Calculated properties

According to optB86b-vdW, a neutral Nb vacancy (V_Nb) in tetragonal Nb2PtSi2 (space group No. 127) (supercell of 30 atoms) has an electronic DOS in a window of about ±0.4 eV centered on the Fermi energy of 0.510 states/eV per atom.
At the DFT (r2SCAN) level, Cl substituting for N in InN (space group F-43m) (1 in 16) shows a unit-cell edge length a of 5.079 Å, a mean distance between the dopant and its 4 nearest neighbours of 2.664 Å and a relative change in volume per atom of 4.833 %.
At the MGGAC level, Sb substituting for Si (Sb_Si) (site 5 of 5) in tetragonal ordered RuGe0.125Si0.875 (space group No. 123) (with 7.14% antimony) shows an electronic DOS in a window of about ±0.4 eV centered on the Fermi energy of 0.191 states/eV per atom.
According to MACE-MPA-0 (machine-learned potential), trigonal MgCuAs (space group No. 156) has an E_f of -0.3 eV per atom.
According to hybrid DFT (HSE06), tetragonal Ti2RuNiSb2(110) surface (space group No. 122) (8.5 Å thin film) has an ionization energy of 4.5 eV.
According to DFT (r2SCAN), the (010) surface of BaSrCdPBi (space group Cmc21) (17.0 Å film) has a conduction band minimum below the vacuum level of 2.1 eV.
According to HSE03, Al substituting for Zn (next to 2 Ga and 1 Zn) in Ba3Zn4Ga2 (space group C2/m) (1 in 12) has an electronic DOS in a window of about ±0.4 eV centered on the Fermi energy of 0.696 states/eV per atom.
According to PET-OMAD-S (machine-learned potential), SrCaRhGa (space group R3m) has a single-crystal elastic constant C44 of 14.30 GPa, a Poisson's ratio (Hill) of 0.312, a polycrystalline longitudinal sound velocity of 3.695 km/s, a shear sound speed (polycrystalline) of 1.930 km/s and a θ_D^el of 207.0 K.